DFT results

formula & system & functional & remark & result \\
\hline
low-density a-InGaZnO4 (ρ = 5.24 g/cm³) & In atom (neighbours O at 2.02, 2.09, 2.12, 2.19 and 2.21 Å; nearest metal In at 3.17 Å; 4.44 Å from the defect) at an O vacancy holding one H (charge 0; as H on metal; the missing O was bonded to 1 In and 2 Zn; nearest metals Zn at 1.6 Å, Zn at 2.0 Å, In at 2.1 Å, Zn at 3.8 Å and In at 4.0 Å) & r²SCAN & not checked against measurements; a learned potential made the glass; it may ionize in a larger cell; this method's Ga and In couplings were 30 to 70% too small in two measured radicals; the isotropic part lacks core polarization; this form is never the stable one in HSE06 & isotropic ¹¹⁵In hyperfine coupling 148 MHz; principal ¹¹⁵In hyperfine value (smallest in size) 147 MHz; principal ¹¹⁵In hyperfine value (middle in size) 148 MHz; principal ¹¹⁵In hyperfine value (largest in size) 150 MHz \\
amorphous Ga2O3 & O atom (bonded to 3 Ga; 2.55 Å from the defect) at an O vacancy holding one H (charge -1; as H on metal; the missing O was bonded to 3 Ga; nearest metals Ga at 1.5 Å, Ga at 1.8 Å, Ga at 2.2 Å, Ga at 3.3 Å and Ga at 3.4 Å) & r²SCAN & not checked against measurements; a learned potential made the glass; metals trap two of the electrons; without the cell's charged background, about 0.2 eV higher per unit of positive charge; with the core hole its sign may differ & initial-state O 1s binding-energy shift (relative to its element's mean in the defect-free film) -0.37 eV; initial-state O 1s binding-energy shift (relative to the same atom without the defect) -0.15 eV \\
hydrogen-terminated diamond(111) with one H per top C atom & C atom (in C2H5Zn; bonded to 2 H, C and Zn) of the adsorbed product of the step C-H* + ZnEt2 → C-ZnEt* + C2H6, at a coverage of 1.14/nm² & HSE06 ΔSCF on r2SCAN+rVV10 geometries & not checked against measurements; the product may have lower forms & core-level C 1s binding-energy shift (relative to C bonded to 2 H, C and Zn in gaseous ZnEt2) -1.53 eV \\
reaction Ni(CH2CHCH2)(Cp)* → Ni(Cp)* + CH2CHCH2* on Ni/Si-terminated NiSi(111) precovered with 2.6 N(CH3)2 per nm² & slab cell with a surface area of 1.16 nm² & harmonic transition-state theory on r2SCAN+rVV10//rev-vdW-DF2 & the same calculation in rev-vdW-DF2 missed its lab check on clean surfaces' barriers; the layer rearranges into a higher form than its reference, and a lower one may exist; the barrier may be too high, as the path starts above the reactants' lowest state; may be too fast, as any rise to the separated fragments isn't counted & log10 of the forward rate constant in s⁻¹ (200 °C) 2.7; log10 of the forward rate constant in s⁻¹ (300 °C) 4.6; log10 of the forward rate constant in s⁻¹ (400 °C) 5.9 \\
orthorhombic Pca2_1 ZrO2 with Y and Gd on 3.12% and 3.12% of the cation sites and compensating V_O on 1.56% of the O sites & zero stress, single Zr30YGdO63 SQS, homogeneous polarization switching via the tetragonal phase & LDA & not checked against measurements & switching barrier 27.8 meV per formula unit; energy of the reversed state relative to the start, with the dopants left in place 15.4 meV per formula unit; spontaneous polarization (half the charge switched along c) 50.0 μC/cm² \\
Si(100)-(2×1), with one H on each dimer atom & etch step (*Si)2(*SiH)Si• + COF2(g) → (*Si)2(*SiH)SiF + COF(g) (the dangling bond taking F from COF2), 1.18 nm² cell & RPBE//r2SCAN+rVV10 & not checked against measurements & adsorption energy before reaction (negative if bound) 0.16 eV; reaction energy (from the separated reactants to the separated products) -0.48 eV; reaction energy (from the separated reactants to the adsorbed products, before desorption) -0.30 eV; desorption energy of the gaseous product -0.18 eV \\
Mn at the coincidence interface of Ir(111) with Ti(0001) & substituting on the most open Ir site, one solute atom per 1.02 nm², matched at 16:13 surface cells, rotated by 13.9°, Ti strained by 2.7% and 2.7% & r²SCAN & not checked against measurements; an idealized interface, with no sites tried inside the Ti; the interface's composition is only metastable; a lower structure may exist & segregation energy from a substitutional site in bulk Ir (negative if bound) 0.79 eV \\
C2H4 adsorbed on the Ir(100) surface & - & optB88-vdW//rev-vdW-DF2 & the same calculation in rev-vdW-DF2 missed its lab check on binding energies & harmonic free energy of adsorption at 10 Pa (200 °C) -0.40 eV; harmonic free energy of adsorption at 10 Pa (300 °C) -0.15 eV; harmonic free energy of adsorption at 10 Pa (400 °C) 0.09 eV \\